Calculated properties

AgZn<sub>2</sub>AlSe<sub>4</sub> (space group Fmm2, #42) / optPBE-vdW / electron effective mass m* 0.10 m_0
YPt<sub>2</sub>In (space group P2<sub>1</sub>/m, #11), (010) facet, film thickness 4.4 Å / HSE06 / work function Φ 3.80 eV
SrPt<sub>3</sub>P (space group C2/m, #12), platinum-site aluminum (12-fold site), 1-in-18 replacement / WC / mean density of states in a window of roughly ±0.4 eV centred on E<sub>F</sub> 0.401 states/eV per atom
Sc2BiSbO8 (space group Cmmm) / HISS / calculated bandgap energy 2.97 eV